First-principles data

HgInSb (space group C2/m)
functional: DFT (PBEsol)
average volume per atom: 25.8 Å3/atom